Computed values

Compound & Symmetry & Case & Theory & Remark & net magnetization [μ_B/atom] \\
\hline
Rb2AgVSe4 & Fddd, no. 70 & (100) face, 7.4 Å thin film & DFT (r2SCAN) & doubtful & 0.1 \\
Pt4NiCu5 & - & slab cut parallel to the (100) plane, thickness ≈ 13 Å, indices referred to the ordered cell, Co substituted for the outermost Cu & BLYP & - & 0.3 \\
CsTiTe2 & C2/c, no. 15 & (001) face, 8.8 Å thin film & r²SCAN+D3(BJ) & - & 0.2 \\
RuCo2NiAl4 & P4/mmm, no. 123 & - & DFT-LDA & - & 0.0 \\